DFT results

LAK on r2SCAN geometries run on low-density a-InGaZnO4 model with ρ = 4.75 g·cm⁻³, Ga atom (bonded to 4 O at 1.84 to 1.95 Å), defect-free, quenched sample 5 (remark: such values missed their lab check; a learned potential made the glass) finished: quadrupole coupling C_Q of ⁷¹Ga = 35.3 MHz